First-principles data

gaseous Si(NC4H8) (name: (pyrrolidino)silicon) was studied in binary-encounter-Bethe (BEB) theory on G0W0 levels//ωB97X-D3(BJ) (remark: not checked against measurements), where its total electron impact ionisation cross-section at 8 eV equals 0.415 Å², its total electron impact ionisation cross-section at 10 eV equals 1.02 Å², its total electron impact ionisation cross-section at 12 eV equals 1.97 Å², its total electron impact ionisation cross-section at 15 eV equals 3.99 Å², its total electron impact ionisation cross-section at 20 eV equals 7.71 Å² and its total electron impact ionisation cross-section at 30 eV equals 12.9 Å².

Within binary-encounter-Bethe (BEB) theory on G0W0 levels//ωB97X-D3(BJ), gaseous Sn(NMe2) (name: (dimethylamido)tin) (remark: not checked against measurements) is found to have a total electron impact ionisation cross-section at 8 eV of 0.544 Å², a total electron impact ionisation cross-section at 10 eV of 1.45 Å², a total electron impact ionisation cross-section at 12 eV of 2.55 Å², a total electron impact ionisation cross-section at 15 eV of 4.18 Å², a total electron impact ionisation cross-section at 20 eV of 7.19 Å² and a total electron impact ionisation cross-section at 30 eV of 11.0 Å².

Within binary-encounter-Bethe (BEB) theory on Hartree-Fock orbitals with an ωB97M-V threshold, gaseous Cu(acac)(PH3) (name: (acetylacetonato)(phosphine)copper) (remark: not checked against measurements; its ionization threshold is unsure) is found to have a total electron impact ionisation cross-section at 8 eV of 0.0242 Å².

Within binary-encounter-Bethe (BEB) theory on G0W0 levels//ωB97X-D3(BJ), gaseous Sb(NH2) (name: amidoantimony) (remark: not checked against measurements; a ground state's spin is unsure) is found to have a total electron impact ionisation cross-section at 8 eV of 0.0691 Å², a total electron impact ionisation cross-section at 10 eV of 0.707 Å², a total electron impact ionisation cross-section at 12 eV of 1.55 Å², a total electron impact ionisation cross-section at 15 eV of 2.86 Å², a total electron impact ionisation cross-section at 20 eV of 4.67 Å² and a total electron impact ionisation cross-section at 30 eV of 6.83 Å².